First-principles data

Li4WO5 (P-1, no. 2) | DFT (r2SCAN) | energy gain on self-trapping of an excess electron 0.72 eV | depth of the electron polaron state below the conduction band minimum 1.79 eV
Bi3SbS6 (P21/m) | r2SCAN+rVV10 (remark: no self-trapped carrier was found) | energy gain on self-trapping of an excess electron 0.00 eV | self-trapping energy E_ST of an electron polaron on a metal or metalloid atom 0.00 eV
potassium digermanate (C2/c, no. 15) | r2SCAN+rVV10 | energy gain on self-trapping of an excess electron 0.29 eV | depth of the electron polaron state below the conduction band minimum 2.52 eV
BaSn3O4 (P-62c, no. 190) | DFT (r2SCAN) (remark: no self-trapped carrier was found) | energy gain on self-trapping of an excess electron 0.00 eV | self-trapping energy E_ST of an electron polaron on a metal or metalloid atom 0.00 eV